At the GGA-PBEsol level, Sr_Ba in BaMg2Ga6 [Immm] (substituted fraction x = 1/4) shows a DOS within ~0.4 eV of EF of 0.328 states/eV per atom.

At the HSE level, neutral Pt_Ni in Pt2NiCu5 [Pbam] (32 atoms per supercell) shows a DOS within ~0.4 eV of EF of 0.349 states/eV per atom.

According to r²SCAN+rVV10, Pt_Au in NiAu2In [P4/mmm] (substituted fraction x = 1/16) has a DOS within ~0.4 eV of EF of 0.435 states/eV per atom.

At the r²SCAN+SOC level, Pb_Bi in Pd6CuBi [P4/mmm] (substituted fraction x = 1/4) shows a DOS within ~0.4 eV of EF of 0.863 states/eV per atom.

At the PBEsol+D3(BJ) level, SrAsF [Cmcm] shows a DOS within ~0.4 eV of EF of 0.165 states/eV per atom.

At the vdW-DF-cx level, Te substituting for Se in Y2PdSe [R-3m] (1 in 7) shows a DOS within ~0.4 eV of EF of 0.641 states/eV per atom.

According to HSE, Fe3N2 [Pnma] has a DOS within ~0.4 eV of EF of 0.301 states/eV per atom, a spin polarisation in the vicinity of the Fermi level of -18.10 % and a maximum local spin moment of 3.286 μ_B.

At the HSE03 level, CoRh2Se2S2 [Imma] shows a DOS within ~0.4 eV of EF of 0.517 states/eV per atom.

At the r²SCAN level, P_Sb in Au3Sb2 [Ibam] (25% P substitution) shows a DOS within ~0.4 eV of EF of 0.404 states/eV per atom.

According to r²SCAN, Ca_Mg (4-fold site) in ordered Mg2.5Zn0.5Ga [P63/mmc] (substituted fraction x = 1/30) has a DOS within ~0.4 eV of EF of 0.256 states/eV per atom.

According to r²SCAN+rVV10+SOC, Ba4ZnAl [P4/mmm] has a DOS within ~0.4 eV of EF of 0.877 states/eV per atom.

At the r²SCAN-L level, D022 TaAl3 [I4/mmm] shows a DOS within ~0.4 eV of EF of 0.180 states/eV per atom.

According to HSE, Sr4Mg3 [P6/mmm] has a DOS within ~0.4 eV of EF of 0.898 states/eV per atom.

According to HSE, Ru6NiAl7 [R-3] has a DOS within ~0.4 eV of EF of 0.352 states/eV per atom.

At the HSE level, RhPd4Pt4 [Cm] shows a DOS within ~0.4 eV of EF of 1.207 states/eV per atom and an alloy formation enthalpy from the I4/mmm parent compounds RhPt8 and RhPd8 of -17.12 meV per atom.

According to GGA-PBEsol, neutral v_In in YZnIn2 [P4/mmm] (32 atoms per supercell) has a DOS within ~0.4 eV of EF of 0.450 states/eV per atom.

According to r²SCAN, neutral v_Ba (3-fold site) in Ba5As2 [P-1] (28 atoms per supercell) has a DOS within ~0.4 eV of EF of 0.818 states/eV per atom.

According to DFT-LDA, V2CoGa [P4/mmm] has a DOS within ~0.4 eV of EF of 1.133 states/eV per atom.

According to r²SCAN, Al_Ti in TiN (substituted fraction x = 1/16) has a DOS within ~0.4 eV of EF of 0.378 states/eV per atom.

At the DFT-LDA level, N substituting for O (site 2 of 2) in V3MoO6 [R3] (1 in 24) (remark: doubtful) shows a DOS within ~0.4 eV of EF of 0.646 states/eV per atom, a spin polarisation in the vicinity of the Fermi level of 43.51 %, a total spin moment per cell of 12.62 μ_B and a maximum local spin moment of 1.377 μ_B.

At the GGA-PBEsol level, Ta_V (site 2 of 3) in V5Al [C2/m] (substituted fraction x = 1/20) shows a DOS within ~0.4 eV of EF of 1.097 states/eV per atom.

According to r²SCAN, Au8In [I4/mmm] has a DOS within ~0.4 eV of EF of 0.300 states/eV per atom.

At the GGA-PBEsol level, Ru substituting for Ta in LiBa3Ta2O9 [P-3m1] (1 in 6) shows a DOS within ~0.4 eV of EF of 0.408 states/eV per atom.

At the GGA-PBEsol level, Pd_Cu (10-fold site) in Ir2Cu3Al5 [C2/m] (substituted fraction x = 1/12) shows a DOS within ~0.4 eV of EF of 0.299 states/eV per atom.

At the GGA-PBEsol level, neutral v_Ti (site 1 of 3) in ordered Zr1.5Ti1.5TaSi4 [Pm] (32 atoms per supercell) shows a DOS within ~0.4 eV of EF of 0.419 states/eV per atom.

At the TM level, As_Sb (site 1 of 2) in Sc8BiSb5 [I-4] (substituted fraction x = 1/10) shows a DOS within ~0.4 eV of EF of 0.947 states/eV per atom.

At the r²SCAN level, neutral Zr_Ti (site 5 of 5) in ordered Zr0.25Ti0.75Si0.875Ge0.125 [Cm] (32 atoms per supercell) shows a DOS within ~0.4 eV of EF of 0.356 states/eV per atom.

According to GGA-PBEsol, B substituting for C (site 3 of 3) in Cu2C3S3 [P-1] (1 in 12) has a DOS within ~0.4 eV of EF of 0.246 states/eV per atom.

At the GGA-PBEsol level, Sb substituting for Bi in BaInBi4 [F-43m] (25% Sb) shows a DOS within ~0.4 eV of EF of 0.489 states/eV per atom.

At the r²SCAN level, F_Cl (site 4 of 4) in W2NCl8 [P-1] (substituted fraction x = 1/24) shows a DOS within ~0.4 eV of EF of 0.454 states/eV per atom.

According to HSE, neutral v_Ni in TiNbNi2Si4 [P4mm] (32 atoms per supercell) has a DOS within ~0.4 eV of EF of 0.334 states/eV per atom, a spin polarisation in the vicinity of the Fermi level of 1.42 %, a total spin moment per cell of 4.902 μ_B and a maximum local spin moment of 0.679 μ_B.

According to r²SCAN+SOC, LaZnAl2Si [I4mm] has a DOS within ~0.4 eV of EF of 0.427 states/eV per atom.